Calculated properties

Compound & Symmetry & System & Method & Remark & Result \\
\hline
β-indium monoselenide & - & niobium substituting for indium, 1 in 16 & DFT (PBEsol) & doubtful: the moment doesn't fit the electron count, so bands are partly filled on this k-mesh & total magnetic moment per cell 1.867 μ_B; maximum local spin moment 1.730 μ_B \\
tetragonal Cu2CoSnS4 (copper cobalt tin sulfide) & I-42m, tetragonal & lead substituting for copper, 1 in 8 & r2SCAN meta-GGA & doubtful & total magnetic moment per cell 0.003 μ_B; maximum local spin moment 2.242 μ_B \\
tetragonal Al2MgSe4 & I-4, tetragonal & neutral interstitial aluminum, 35-atom cell & TASK & - & total magnetic moment per cell 1 μ_B; maximum local spin moment 0.203 μ_B \\
cubic Cu2Ti & Fd-3m, cubic & vanadium substituting for titanium, 1 in 8 & DFT (PBEsol) & doubtful & total magnetic moment per cell 14.01 μ_B \\
rhombohedral B2IrO6Rh & R-3, rhombohedral & platinum substituting for iridium, 1 in 4 & BLYP & - & total magnetic moment per cell 1 μ_B; maximum local spin moment 0.403 μ_B \\
Mg3Se2Te & Cc & Sb substituting for Te, 1 in 8 & WC & - & total magnetic moment per cell 1 μ_B; maximum local spin moment 0.237 μ_B \\
Ruddlesden-Popper Ba2SnO4 & I4/mmm & Be substituting for Sn, 1 in 5 & r2SCAN meta-GGA & - & total magnetic moment per cell 2 μ_B; maximum local spin moment 0.420 μ_B \\
ilmenite-type calcium stannate & - & scandium substituting for tin, 12.5% Sc & r2SCAN meta-GGA & - & total magnetic moment per cell 1 μ_B; maximum local spin moment 0.160 μ_B \\
monoclinic Al2B3N6Sc & Cm, monoclinic & zinc substituting for aluminum (site 2 of 2), 1 in 6 & DFT (PBEsol) & doubtful: the moment doesn't fit the electron count, so bands are partly filled on this k-mesh & total magnetic moment per cell 0.665 μ_B; maximum local spin moment 0.089 μ_B \\
Bi2F8Ni & - & neutral vacant bismuth site in a sheet, 33-atom cell & r2SCAN meta-GGA & - & total magnetic moment per cell 7 μ_B; maximum local spin moment 1.946 μ_B \\
NiWO4 & P2/c & Al substituting for W, 25% Al & r2SCAN+rVV10 & not the ground state & total magnetic moment per cell 5 μ_B; maximum local spin moment 1.567 μ_B \\
monoclinic O5SiTiZn & Cc, monoclinic & antimony substituting for silicon, 1 in 4 & vdW-DF-cx & - & total magnetic moment per cell 1 μ_B; maximum local spin moment 0.300 μ_B \\
monoclinic F2I2O6Sn & P2_1, monoclinic & neutral vacant iodine site (site 2 of 2), 44-atom cell & r2SCAN+D3(BJ) & - & total magnetic moment per cell 1 μ_B; maximum local spin moment 0.339 μ_B \\
hexagonal HgRb6S4 & P6_3mc, hexagonal & phosphorus substituting for sulfur (8-fold site), 1 in 16 & DFT-LDA & - & total magnetic moment per cell 1 μ_B; maximum local spin moment 0.735 μ_B \\
trigonal CdF6GaIn & P312, trigonal & neutral interstitial fluorine, 27-atom cell & DFT (PBEsol) & - & total magnetic moment per cell 1 μ_B; maximum local spin moment 0.214 μ_B \\
CuC4N2H4Cl2 & - & neutral vacant chlorine site in a sheet, 26-atom cell & PBEsol+SOC & - & total magnetic moment per cell 0.997 μ_B; maximum local spin moment 0.314 μ_B; maximum on-site orbital magnetic moment (absolute value) 0.010 μ_B \\
hexagonal PuCl3 (plutonium trichloride) & P6_3/m, hexagonal & neutral helium in an interstitial position, 24-atom cell & r2SCAN meta-GGA & - & total magnetic moment per cell 30 μ_B; maximum local spin moment 5.005 μ_B \\
α-K3NiO2 & - & neutral vacant potassium site (4-fold site), 24-atom cell & r2SCAN meta-GGA & - & total magnetic moment per cell 5 μ_B; maximum local spin moment 1.001 μ_B \\
AgZn3GaS5 & P1 & Tl substituting for Zn (site 4 of 6), 1 in 12 & DFT (PBEsol) & doubtful: the moment doesn't fit the electron count, so bands are partly filled on this k-mesh & total magnetic moment per cell 0.889 μ_B; maximum local spin moment 0.172 μ_B \\
Ti4AlN3 & P63/mmc & Cr substituting for Al, 12.5% Cr & r2SCAN meta-GGA & doubtful: the moment doesn't fit the electron count, so bands are partly filled on this k-mesh & total magnetic moment per cell 3.715 μ_B; maximum local spin moment 3.558 μ_B \\
cubic ordered Mg0.75Zn0.25O & P-43m, cubic & neutral vacant zinc site, 32-atom cell & DFT (PBEsol) & - & total magnetic moment per cell 2 μ_B; maximum local spin moment 0.295 μ_B \\
Ga2Al4As3Sb3 & P3m1 & neutral Ga-on-As antisite (next to 1 Al and 3 Ga), 48-atom cell & HSE06 hybrid DFT & doubtful: the moment doesn't fit the electron count, so bands are partly filled on this k-mesh & total magnetic moment per cell 1 μ_B; maximum local spin moment 0.166 μ_B \\
cubic H6KRuY & F-43m, cubic & neutral yttrium on the ruthenium site, 72-atom cell & r2SCAN+D3(BJ)-ATM & - & total magnetic moment per cell 1 μ_B; maximum local spin moment 0.147 μ_B \\
davemaoite (calcium metasilicate) & Pm-3m, cubic & yttrium substituting for calcium, 25% Y & TASK & doubtful & total magnetic moment per cell 0.161 μ_B; maximum local spin moment 0.037 μ_B \\
monoclinic Cl4F2PdRb2 & C2/m, monoclinic & cobalt substituting for palladium, 1 in 4 & DFT (PBEsol) & - & total magnetic moment per cell 1 μ_B; maximum local spin moment 0.831 μ_B \\
tetragonal AsSbU & P4/nmm, tetragonal & neutral vacant uranium site, 24-atom cell & DFT (PBEsol) & doubtful & total magnetic moment per cell 3.091 μ_B \\
tetragonal ordered Hf0.25Zr0.75O2 & I-42m, tetragonal & neutral vacant hafnium site, 48-atom cell & DFT (PBEsol) & - & total magnetic moment per cell 4 μ_B; maximum local spin moment 0.585 μ_B \\
monoclinic AgO8W2Y & C2/m, monoclinic & neutral vacant oxygen site (site 4 of 5), 24-atom cell & DFT (PBEsol) & - & total magnetic moment per cell 2 μ_B; maximum local spin moment 0.507 μ_B \\
orthorhombic ordered Ge0.5Si0.5O2 & Cmmm, orthorhombic & phosphorus substituting for oxygen (next to 2 Ge and 1 Si), 1 in 32 & r2SCAN meta-GGA & - & total magnetic moment per cell 1 μ_B; maximum local spin moment 0.434 μ_B \\
trigonal AtO6RhSr & P312, trigonal & neutral hydrogen in an interstitial position, 27-atom cell & LAK & - & total magnetic moment per cell 1 μ_B; maximum local spin moment 0.351 μ_B \\
zinc-blende gallium antimonide & - & ruthenium substituting for gallium, 1 in 16 & r2SCAN meta-GGA & - & total magnetic moment per cell 1 μ_B; maximum local spin moment 0.563 μ_B \\
tetragonal Ag2HgS4Si & I-42m, tetragonal & indium substituting for mercury, 1 in 4 & r2SCAN meta-GGA & doubtful & total magnetic moment per cell 0.467 μ_B; maximum local spin moment 0.113 μ_B \\